Computed values

PET-MAD-S 1.6 (machine-learned potential) run on Pb3PtSe3Te (No. 123) finished: bulk modulus B_0 = 53 GPa